According to DFT (r2SCAN), Y3PtAl5 (space group P-62m) has an average partial charge on yttrium by Bader partitioning of 1.53 e, an average partial charge on platinum by Bader partitioning of -3.57 e and an average partial charge on aluminum by Bader partitioning of -0.21 e.
At the DFT (r2SCAN) level, Sc3MgFe8 (space group R3m) shows a scandium 3d occupation number per atom of 2.0, an occupied Sc 3d band centre relative to EF of -1.60 eV, an iron 3d occupation number per atom of 6.8 and an occupied Fe 3d band centre relative to EF of -2.19 eV.
According to DFT (r2SCAN), Y2Mg3Ru2 (space group C2/m) has an elastic modulus c44 of 26.9 GPa, an elastic modulus c55 of 28.0 GPa, an elastic modulus c66 of 33.0 GPa, an elastic modulus c15 of -1.9 GPa, an elastic modulus c25 of -0.7 GPa and an elastic modulus c35 of -10.3 GPa.
At the DFT (r2SCAN) level, CsLa(SO4)2 (space group P21/c) shows a hole effective mass along b of 3.0 m₀ and a mh* along c of 5.2 m₀.
At the DFT (r2SCAN) level, CuCrHfS4 (space group P21/m) shows a Cu–S nearest-neighbor distance of 2.23 angstrom, a Cr–S nearest-neighbor distance of 2.38 angstrom and a Hf–S nearest-neighbor distance of 2.52 angstrom.
At the r²SCAN+rVV10 level, ordered In0.5Ga0.5F2 (space group C2/c) shows a Ga–F nearest-neighbor distance of 1.85 angstrom and an In–F nearest-neighbor distance of 2.47 angstrom.
At the hybrid DFT (HSE06) level, ordered In0.5GaAl0.5Se3 (space group C2/c) shows a theoretical lowest direct bandgap of 1.13 eV and a theoretical electronic band gap Eg with SOC included of 1.09 eV.
According to DFT (r2SCAN), La2NiPt3Ge4 (space group P-4m2) has an Im ε_inter at ħω = 3 eV of 8.6 and an Im ε_inter at ħω = 5 eV of 7.8.
At the r²SCAN+rVV10 level, KGeAsSe3 (space group P21/m) shows a me* of 0.40 m₀.
At the r²SCAN+rVV10 level, SnTeI6 (space group C2/m) shows a real permittivity ε′ at 633 nm of 6.4 and an optical dielectric constant (imaginary part, 633 nm) of 5.4.
According to DFT (r2SCAN), Sr2CaMg3 (space group P4/mmm) has an average Bader volume per Sr atom of 25.6 Å3, an average Bader volume per Ca atom of 18.8 Å3 and an average Bader volume per Mg atom of 46.9 Å3.
At the r²SCAN+rVV10 level, C14H18N12NiO8 (space group P-1) shows an elastic modulus c24 of -0.3 GPa, an elastic modulus c25 of -4.8 GPa, an elastic modulus c26 of -15.9 GPa, an elastic modulus c34 of -2.4 GPa, an elastic modulus c35 of 1.5 GPa and an elastic modulus c36 of 0.3 GPa.
According to DFT (r2SCAN), double perovskite Ca2ScTaO6 has a theoretical energy band gap of 4.34 eV.
According to r²SCAN+rVV10, Ba4PdI4 (space group C2/m) (remark: metallic, and in good metals electrons carry most of the heat) has a ratio of bulk to shear moduli (K/G) of 2.30, a longitudinal speed of sound of 2.12 km/s, a transverse acoustic velocity of 1.11 km/s, a Debye sound velocity vD of 1.24 km/s, a TD of 104 K and a lower limit of lattice thermal conductivity of 0.19 W m-1 K-1.
According to DFT (r2SCAN), ordered Mg1.5Zn4.5Cu (space group Immm) has an average partial charge on magnesium by Bader partitioning of 1.58 e, an average partial charge on copper by Bader partitioning of -0.56 e and an average partial charge on zinc by Bader partitioning of -0.40 e.
At the DFT (r2SCAN) level, Co4SnSb12 (space group Im-3) shows a theoretical electronic band gap Eg with SOC included of 0.00 eV.
At the DFT (r2SCAN) level, Cs3NbF8 (space group P63mc) shows an average Bader volume per Cs atom of 34.9 Å3, an average Bader volume per Nb atom of 8.5 Å3 and an average Bader volume per F atom of 15.9 Å3.
According to DFT (r2SCAN), La3CuZn3 (space group Imm2) has an unscreened Drude ħω_p of 3.00 eV, a minimum unscreened plasma energy over polarizations of 2.56 eV, a lowest bulk plasmon energy of 11.89 eV, a negative of the ratio of the real to the imaginary part of the permittivity at 633 nm of 0.77, a solar absorptivity of the opaque material of 33 % and a visible light transmittance of a 10 nm film of 31 %.
According to hybrid DFT (HSE06), Li2CrVSe4 (space group P2/m) has a theoretical lowest direct bandgap of 0.92 eV.
According to DFT (r2SCAN), CsGa2P5O16 (space group Pc) has a band gap pressure coefficient of 93.0 meV/GPa, a theoretical band gap volume deformation potential of -5.58 eV, a theoretical dE_g^dir/d ln V of -5.58 eV and a bulk modulus B of 60.0 GPa.
According to hybrid DFT (HSE06), CaMn2As2 (space group I4/mmm) has a theoretical lowest direct bandgap of 1.30 eV.
According to r²SCAN+rVV10, Fr2Rb2CuO2 (space group C2/m) has a 3d-projected local density of states at the Fermi level per eV per copper atom of 0.013 and a 2p-projected local density of states at the Fermi level per eV per oxygen atom of 0.028.
At the DFT (r2SCAN) level, K3TbSi2O7 (space group P63/mcm) shows a ratio of bulk to shear moduli (K/G) of 1.94, a longitudinal speed of sound of 6.68 km/s, a transverse acoustic velocity of 3.69 km/s, a Debye sound velocity vD of 4.12 km/s, a TD of 490 K and a lower limit of lattice thermal conductivity of 1.3 W m-1 K-1.
At the r²SCAN+rVV10 level, BaAgZnBi2 (space group I-4m2) shows an Im ε_inter at ħω = 3 eV of 15 and an Im ε_inter at ħω = 5 eV of 6.2.
At the r²SCAN shifted to the HSE06 gap level, NaTaSeS (space group P63mc) shows a real part of the refractive index at 589 nm with the electric field perpendicular to c of 4.82 and a real part of the refractive index for E ∥ c at 589 nm of 3.20.
According to DFT (r2SCAN), UNpO5 (space group C2/c) has a conduction-band density-of-states effective mass of 8.2 m₀, an effective conduction band density of states (300 K) of 5.9e+20 cm⁻³, a separation between the lowest conduction band and the next one of the same spin of 0.00 eV, a hole DOS mass mdh of 34 m₀, a 300 K effective density of valence-band states NV of 4.9e+21 cm⁻³ and an energy separation to the next valence band of the same spin of 0.00 eV.
At the DFT (r2SCAN) level, Heusler ErPd2Sn shows an average Bader volume per Er atom of 14.4 Å3, an average Bader volume per Pd atom of 20.1 Å3 and an average Bader volume per Sn atom of 20.6 Å3.
According to DFT (r2SCAN), Li2HfAl9 (space group P4/mmm) has a Li-site Vzz of 0.04 ×10²¹ V/m², a Hf-site Vzz of -8.58 ×10²¹ V/m², a Hf quadrupolar asymmetry parameter ηQ of 0.00, a magnitude of CQ(Hf) of 699 MHz and a highest Hf NQR frequency of 150 MHz.
According to DFT (r2SCAN), Fe5Ir3 (space group Cmmm) has a ρλ product along the least favorable axis of 18.2 ×10⁻¹⁶ Ω m² and a current spin polarization of 74 %.
At the r²SCAN+U level, V2OF5 (space group P1) shows a formation energy of -3.04 eV/atom.
At the DFT (r2SCAN) level, Sr2GdCu2NbO8 (space group I4/mcm) shows a Cu–O nearest-neighbor distance of 1.94 angstrom, a Nb–O nearest-neighbor distance of 1.95 angstrom, a Gd–O nearest-neighbor distance of 2.41 angstrom and a Sr–O nearest-neighbor distance of 2.72 angstrom.
At the r²SCAN+rVV10 level, CsGaNpBr6 (space group P312) shows a me* of 28.00 m₀.